amorphous InGaZnO<sub>4</sub>, Zn atom (bonded to 5 O; to 4 O without the defect; 3.96 Å from the defect) at interstitial H (charge -1; as H on metal; nearest metals Zn at 1.8 Å, Ga at 1.8 Å, In at 2.1 Å, In at 2.7 Å and Zn at 3.1 Å) by HSE06 on r2SCAN geometries (remark: such values missed their lab check; a learned potential made the glass; usually not the lowest form at this charge; the sign means little, as η is near 1) => nuclear quadrupole coupling constant C_Q of ⁶⁷Zn 16.2 MHz
bare Cu(111), O atom (bonded to H and C) of intact adsorbed EtCOOH, coverage 1.14 per nm² by PBEsol ΔSCF on r2SCAN+rVV10 geometries (remark: its lab check passed, but had no case like this) => O 1s core-level binding energy (CLBE, Fermi-level reference, aligned to one measured peak) 533.45 eV
splitting of adsorbed PH into hydrogen and phosphorus adatoms on the ruthenium/silicon-terminated (110) face of RuSi with the CsCl crystal structure by optB88-vdW//rev-vdW-DF2 (remark: not checked against measurements) => reaction energy for separately adsorbed reactants and products -0.16 eV
bare Ru(0001), reaction thiophene → C4H4S* (with its ring open), 1.01 nm² cell by r2SCAN+rVV10 => Bader charge of the reacting Ru atom at the transition state 0.11 e, Bader charge of the reacting S atom at the transition state -0.02 e, Bader charge of the reacting C atom at the transition state -0.24 e
tBuOH adsorbed on β-Si3N4(0001) with 6.0 NH2 and 6.0 NH per nm², not dissociated, surface concentration 0.67E14 cm-2 by rev-vdW-DF2//r2SCAN+rVV10 (remark: not checked against measurements) => ΔE<sub>ads</sub> (negative means binding) -0.52 eV
amorphous Al2O3 with 7.2 OH per nm², reaction OctPO3H2 → C8H18O3P* + H* (by O-H scission; OctPO3H2 = octylphosphonic acid), 2.22 nm² cell by optB88-vdW//r2SCAN+rVV10 (remark: not checked against measurements; one patch of a glass that a learned potential made; other bonds change too; the slab has a lower form) => ΔE, separated reactants → adsorbed products, annealed surface -2.87 eV
CH<sub>3</sub>CCHCCH<sub>3</sub>(ads) → CH<sub>3</sub>CCHCCH<sub>2</sub>(ads) + H(ads) on CoSi(100) with mixed Co/Si termination by harmonic transition-state theory on rev-vdW-DF2 (remark: this method missed its lab check on barriers) => log10(k<sub>1</sub>/s⁻¹), forward step, T = 200 °C 10.2, log10(k<sub>1</sub>/s⁻¹), forward step, T = 300 °C 10.8, log10(k<sub>1</sub>/s⁻¹), forward step, T = 400 °C 11.3, log10 k<sub>b</sub> (s⁻¹ per site, unit coverages) at 300 °C 8.5
Sr-doped m-HfO<sub>2</sub> (P21/c), 9.38 cat% Sr, with 4.69% compensating O vacancies, fully relaxed Hf<sub>29</sub>Sr<sub>3</sub>O<sub>61</sub> supercell, one special quasi-random structure by r2SCAN+rVV10 => effective coordination number of Sr 6.4, mean bond length around Sr 2.422 angstrom, effective coordination number of Hf 6.4, mean bond length around Hf 2.117 angstrom, effective coordination number of O 3.3, mean bond length around O 2.126 angstrom
Σ93 (825)[11-2] symmetric tilt grain boundary in fcc Ir by DFT-PBEsol (remark: the same calculation in r2SCAN missed its lab check) => specific grain boundary energy 2.023 J m⁻²
polar orthorhombic (Pca21) Hf<sub>0.5</sub>Zr<sub>0.5</sub>O<sub>2</sub> with Ga on 12.5% of the cation sites and compensating vacancies on 3.12% of the O sites, stress-free, one Hf<sub>14</sub>Zr<sub>14</sub>Ga<sub>4</sub>O<sub>62</sub> SQS, monodomain, 1 = long axis, 3 = polarization direction with fluorite as the nonpolar reference by DFT (LDA) (remark: not checked against measurements) => elastic constant C<sub>11</sub> 337 GPa, elastic constant C<sub>22</sub> 366 GPa, elastic constant C<sub>33</sub> 370 GPa, elastic constant C<sub>23</sub> 128 GPa, elastic constant C<sub>13</sub> 108 GPa, elastic constant C<sub>12</sub> 136 GPa
polar orthorhombic (Pca21) HfO<sub>2</sub> with Mg on 3.12% of the cation sites and compensating vacancies on 1.56% of the O sites, fully relaxed Hf<sub>31</sub>MgO<sub>63</sub> supercell, one special quasi-random structure by r2SCAN+rVV10 (remark: not checked against measurements) => Hill average of the bulk modulus, K<sub>H</sub> 222 GPa, G<sub>VRH</sub> 114 GPa
W(110) with a (2×1) array of threefold-coordinated O adatoms at a coverage of 0.5 ML, reaction SiMe3(NMe2) → SiMe3* + NMe2* (SiMe3(NMe2) = (dimethylamino)trimethylsilane), cell footprint 1.13 nm² by RPBE//r2SCAN+rVV10 (remark: r2SCAN+rVV10 missed its lab check on barriers) => transition-state energy relative to the adsorbed state 1.46 eV, transition-state energy relative to the separated reactants 1.95 eV